First-principles data

We ran r2SCAN meta-GGA on a (100)-oriented surface of PdNi4 (No. 12) (7.2 Å thick film) and found that its density of electronic states g(E) within roughly 0.2 eV on either side of the Fermi level is 0.977 states/eV per atom, its spin polarisation near the Fermi level is -72.01 % and its maximum spin magnetic moment on a single atom is 0.874 μB.